When the aqueous equilibrium [Pb(HO2)(H2O)4]⁺ + HO2⁻ ⇌ [Pb(HO2)(H2O2)(OH)] + 3 H2O (ligand, in any protonation state: peroxide) is calculated with PBE0-D3(BJ)/SMD//B3LYP-D4 with no outer waters (remark: the same calculation in ωB97M-V/SMD missed its lab check; the method's mean absolute error on like measurements is 8.8 log units), the decadic logarithm of the complexation constant at 25 °C is 12.8.
We ran PBEsol on Mg and Hf co-doped wurtzite Al0.75Sc0.25N (2.08% and 2.08% of cation sites, respectively) (stress-free, one quasi-random Al34Sc12HfMgN48 cell) (remark: not checked against measurements) and found that its lattice parameter a is 3.241 Å and its lattice constant c is 5.000 Å.
We ran rev-vdW-DF2 on Co(CH2CHCH2)(CO)3* → Co(CH2CHCH)(CO)3* + H* on Co/Si-terminated CoSi(100) and found that its length of the breaking C-H bond in the transition state is 1.54 Å, its imaginary frequency of the transition state (magnitude, rigid slab) is 602 cm-1, its net QTAIM charge on the adsorbate in the transition state is -0.66 e and its ZPE difference between transition state and initial state is -0.13 eV.
When the gas-phase dissociative electron attachment e⁻ + (SiH2O)3 → H5O3Si3⁻ (SMILES O1[SiH]O[SiH2]O[SiH2]1) + H (parent molecule: cyclotrisiloxane) is calculated with PBE0-D3(BJ)//ωB97X-D3(BJ) (remark: not checked against measurements), the thermochemical threshold at 0 K is 2.19 eV.
We ran r2SCAN+rVV10 on sphalerite-type AlN with Zn and W occupying 6.25% and 2.08% of the cation sublattice, respectively (stress-free, one quasi-random Al44Zn3WN48 cell) (remark: not checked against measurements) and found that its lattice parameter a is 4.387 Å.
When interstitial C in wurtzite AlN (space group P63mc) (charge +1, spin 1/2, about Cs symmetry, nucleus: Al with 4 N at 1.86 to 1.90 Å, 4.46 Å from the atom with the most spin, mean of 2 alike) is calculated with r2SCAN on HSE06 geometries (remark: the sign means little, as η is near 1), the ²⁷Al quadrupolar coupling constant is -2.46 MHz.
We ran PBEsol + defect scattering theory on a Ni vacancy defect (Vac_Ni) in Ni5Al3 intermetallic (space group Cmmm) (the 4e Ni site, with the a axis shorter than b) (remark: not checked against measurements) and found that its isotropic average of the dilute-limit defect resistivity per at.% is 13.9 μΩ cm per at.%.
When the gas-phase dissociation PtCl2(CO)2 → PtCl(CO)2 + Cl is calculated with B2GP-PLYP-D3(BJ)//ωB97X-D3(BJ) (remark: not checked against measurements), the energy required to break the bond at T = 0 K is 3.35 eV.
When Gd on Si's site in zinc-blende GeSi (space group F-43m) is calculated with r2SCAN with HSE06 band edges (remark: not converged with the cell's size; a charge may not be stable; this method missed its lab check; 4f levels left out), the donor level (0/+1) above Ev is 0.38 eV, the donor level (0/+1) below Ec is 0.72 eV, the acceptor level (−1/0) above Ev is 0.50 eV and the acceptor level (−1/0) below Ec is 0.59 eV.
We ran r2SCAN+rVV10 on Ru(0001) with adsorbed HF and no other surface species or termination layer (coverage 0.99 per nm², intact) and found that its surface deformation energy is 0.01 eV, its adsorbate deformation energy is 0.01 eV, its E_int between the deformed adsorbate and surface is -0.34 eV, its nonlocal dispersion component of E_ads is -0.11 eV, its ΔZPE of adsorption is 0.03 eV and its highest harmonic wavenumber of the adsorbate is 3669 cm-1.
When the reaction O-H* + Hf(NMe2)4 → O-Hf(NMe2)3* + HNMe2 (Hf(NMe2)4 = tetrakis(dimethylamido)hafnium) at a full inhibitor layer of 2,2,6,6-tetramethyl-3,5-heptanedione (enol) (bound by Hthd + OH* → C11H19O2* + H2O; 1.4 per nm²), less one molecule per cell, on a-SiO2 with a surface OH coverage of 4.1 per nm² (1.45 nm² cell, gas at 10 Pa) is calculated with transition-state theory on rev-vdW-DF2//r2SCAN+rVV10 (remark: not checked against measurements; from a constrained structure, not a true saddle; one patch of a glass that a learned potential made; other bonds change too; the slab has a lower form; with estimated vibrations), the common logarithm of the rate coefficient for the reverse process (per second) at 250 °C is -9.4.
We ran r2SCAN+rVV10 on the etch step (*Si)2SiF2 + H2O(g) → (*Si)SiF2(OH) + *SiH (H2O breaking the Si-Si back bond; once the site has reacted with 1 F2) on Si(111), with one F on each top Si atom (1.15 nm² cell) (remark: an adsorbed atom starts beneath the surface; other bonds change too) and found that its zero-point energy difference, product minus isolated reactants is 0.02 eV.
We ran CCSD(T)//ωB97X-D3(BJ) on e + ZrO(OH) → O + Zr(OH)+ + 2e (dissociative ionization, gas phase) (remark: not checked against measurements) and found that its thermochemical threshold at 0 K is 14.00 eV.
When the gas-phase reaction Al(CH2CHCH2)I2 → AlI + CH2CHCH2I is calculated with transition-state theory on PBE0-D3(BJ) with Lindemann falloff (remark: the same calculation in ωB97M-V missed its lab check on main-group rates; the saddle lies below the separated products; a bond opens before this saddle, over an unknown barrier), the log₁₀ kub (s⁻¹), upper bound at T = 300 °C and p(N2) = 100 Pa is -8.2.
We ran CCSD(T)//ωB97X-D3(BJ) on the gas-phase dissociative ionization e⁻ + Zn(OMe) → Zn⁺ + OCH3 + 2 e⁻ (remark: not checked against measurements) and found that its thermochemical threshold at 0 K is 10.63 eV.
When the reaction TiCpCl2* → TiCpCl* + Cl* on N/Ti-terminated TiN(100) is calculated with harmonic transition-state theory on rev-vdW-DF2 (remark: this method missed its lab check on barriers), the log10 of the forward rate constant in s⁻¹ at 200 °C is 4.1, the log10 of the forward rate constant in s⁻¹ at 300 °C is 5.7, the log10 of the forward rate constant in s⁻¹ at 400 °C is 6.7 and the log10(k_rev/s⁻¹) at 300 °C, per site at unit coverages is 10.3.
When a single gas-phase pair of neutral Te and Os atoms (lowest electronic state found, relative to the separate atoms) is calculated with scalar-relativistic LDA (remark: not checked against measurements), the pair interaction energy at an interatomic distance of 0.4 Å is 8494.5 eV, the pair interaction energy at an interatomic distance of 0.45 Å is 5893.0 eV, the pair interaction energy at an interatomic distance of 0.5 Å is 4227.8 eV, the pair interaction energy at an interatomic distance of 0.6 Å is 2332.7 eV, the pair interaction energy at an interatomic distance of 0.7 Å is 1338.3 eV and the pair interaction energy at an interatomic distance of 0.8 Å is 790.2 eV.
When the reaction Si-CH3 + HBr → Si-Br + CH4 of one molecule with one Si-CH3 bond in hydrogenated amorphous silicon carbonitride (SiCN:H) with 39% H (modelled as Si36N22C28H54) (at one 1.88 Å bond picked for a low transition state, with the attacked Si bonded to 1 N and 3 C, and the leaving C to 3 H and 1 Si at angles of 106°, 112° and 116° to the bond) is calculated with r2SCAN+rVV10 (remark: the glass is a bond-switching model), the ZPE correction to the energy of the reactant complex (relative to the isolated molecule and pristine glass) is 0.05 eV, the zero-point energy (ZPE) contribution to the transition state energy, referenced to the isolated molecule and the empty glass is 0.01 eV and the ZPE correction to the reaction energy (relative to the free gas and the empty glass, by-product removed to the gas phase) is 0.08 eV.
When MoCl5 adsorbed on a full inhibitor layer of benzenethiol (bound by PhSH → C6H5* + S* + ½ H2; 2.0 per nm²) on clean Mo(110) surface (1.54 nm² cell) is calculated with rev-vdW-DF2//r2SCAN+rVV10 (remark: not checked against measurements), the molecular E_ads, negative for exothermic adsorption is -2.14 eV.
When Si-Si bond cleavage in SiH2(OH)-SiH3 (a cluster model of silicon) by HF in aqueous solution (3 further explicit waters, etchant at 1 mol/L, associative path) is calculated with r2SCAN-D4/SMD//B3LYP-D4 (remark: this method missed its lab check; in ωB97M-V/SMD it lies below a neighboring minimum, so is no barrier from that side), the Gibbs activation energy ΔG‡ of TS1 measured from the separate reactants (2 H transfers with formation of the Si-F bond, 25 °C) is 46.6 kJ/mol and the free energy of the third transition state (3 hydrogen transfers) relative to the isolated reactants at 25 °C is 58.5 kJ/mol.
When an In atom (bonded to 4 O; 3.47 Å from the defect) at interstitial H (charge -1; as H on metal; nearest metals Zn at 1.6 Å, In at 1.9 Å, In at 2.9 Å, Zn at 3.1 Å and In at 3.5 Å) in amorphous In-Zn-O with In:Zn = 5:1 is calculated with r2SCAN (remark: not checked against measurements; a learned potential made the glass; usually not the lowest form at this charge; without the cell's charged background, about 0.2 eV higher per unit of positive charge; with the core hole its sign may differ), the ΔEB(In 1s, initial state) with respect to the pristine-film In average is 0.04 eV and the In 1s binding energy shift in the initial-state approximation, relative to the same atom without the defect is -0.11 eV.
When substitutional La on the Li site (La_Li) in ferroelectric lithium metaniobate (with the pure elements as reservoirs) is calculated with rev-vdW-DF2 with HSE06 band edges (remark: not checked against measurements), the defect formation energy with EF halfway between the VBM and CBM is -3.69 eV and the most stable charge state with the Fermi level at midgap is 2 e.
We ran r2SCAN+rVV10 on the reaction SiH2(g) → SiH2* (addition to dangling bonds; the Si atom bridges the two sites) at the two atoms of one dimer (bare Ge and bare Ge) on otherwise H-saturated Ge(001)(2×1) (2.56 nm² cell) (remark: a structure isn't fully relaxed) and found that its zero-point vibrational contribution to the energy of reaction, with the separated reactants as the zero of energy and the product as the final state is 0.15 eV.
We ran LDA on perovskite SrTiO3:Hf (1 Hf_Ti per 4 f.u.) ((111) film at +2% biaxial strain, space group P1, pseudocubic axes a ≤ b ≤ c, single domain at 0 K and fixed strain) (remark: the same calculation in r2SCAN+rVV10 missed its lab check; for one orientation of the dopants; seems to include a switch that may be irreversible; the cell is polar, so this may be a frozen ferroelectric's response; r2SCAN+rVV10 missed a lab check of how strain shifts anatase's soft mode; omits the quantum motion that keeps real SrTiO3 non-polar) and found that its out-of-plane induced polarization at 1 MV/cm (softer sense) is 16.31 μC/cm2 and its stored energy density at an out-of-plane field of 1 MV/cm in the softer direction is 6.34 J/cm³.
When C_i at the (101) twin boundary in NiSi (MnP structure) (1.98 solute atoms per nm²) is calculated with r2SCAN + Landauer transport (remark: this method missed its lab check on pure metals' clean boundaries; a lower structure may exist; the solute changed the boundary's structure; may not be converged), the RA_doped − RA_clean is -0.12 fΩ m², the RA product is 1.56 fΩ m², the mean reflection coefficient for electrons is 49.3 % and the areal Landauer conductance is 0.3168 ×10¹⁵ S/m².
When the gas-phase dissociative ionization e⁻ + MeCN → CN + CH3⁺ + 2 e⁻ (parent molecule: acetonitrile) is calculated with PBE0-D3(BJ)//ωB97X-D3(BJ), the thermochemical threshold at 0 K is 15.40 eV.
We ran scalar-relativistic r2SCAN on an isolated pair of neutral O and Ar atoms (lowest electronic state found, positive if the Ar end is positive) and found that its net electric dipole at a pair distance of 2.4 Å is 0.50 D, its net electric dipole at a pair distance of 2.6 Å is 0.32 D and its net electric dipole at a pair distance of 2.8 Å is 0.20 D.
We ran HISS on N on O's site in monoclinic HfO2 (space group P21/c) (on the O site with 4 Hf neighbours at a mean 2.20 Å, net spin 1 μB at charge 0 and 0 μB at charge -1, in a metastable form at charge 0) (remark: one charge is never the lowest (negative U); such barriers missed their lab check, and real ones can be far lower) and found that its classical electron capture barrier at charge 0 from the configuration coordinate diagram is 1.66 eV and its Marcus barrier for electron capture in charge state 0 is 1.82 eV.
When a H–H defect pair (H_i–H_i) in hexagonal lanthanum sesquioxide (charge -1, spin 1/2, about C2 symmetry, nucleus: H with 6 O at 2.55 to 2.56 Å and 6 La at 2.63 to 2.66 Å, part of the defect, 3.96 Å from the atom with the most spin) is calculated with DD-PBE0 on HSE06 geometries (remark: this charge is never the stable one), the isotropic hyperfine constant a of the ¹H nucleus is 1.24 MHz, the electron–nuclear dipolar coupling A_dip of ¹H (A∥ = A_iso + 2A_dip) is 1.07 MHz and the atomic spin population (Voronoi partitioning) is 0.000 electrons.
We ran r2SCAN on the Σ5 (001) twist grain boundary in bcc Ta (remark: not checked against measurements; the cut leaves faces that lie above the crystal's plain ones) and found that its work of separation into two free surfaces is 4.77 J m⁻².
When Ca on Ga's site in ZnInGaO4 (space group R3m) is calculated with r2SCAN, the minimum Ca–O interatomic distance in charge state 0 is 2.13 Å, the Δr(Ca) from the lattice site, q = 0 is 0.02 Å, the minimum Ca–O interatomic distance in charge state -1 is 2.16 Å and the Δr(Ca) from the lattice site, q = -1 is 0.06 Å.
We ran PBEsol on tetragonal (P42/nmc) ZrO2 with Sm on 18.8% of the cation sites and compensating vacancies on 4.69% of the O sites (stress-free, one quasi-random Zr26Sm6O61 cell) (remark: not checked against measurements; the tetragonal cell is distorted, and is tetragonal only on average; nearer to cubic than to tetragonal) and found that its shortest cell edge in the pseudocubic setting is 5.149 Å, its length of the middle pseudocubic axis is 5.157 Å and its max(apc, bpc, cpc) is 5.160 Å.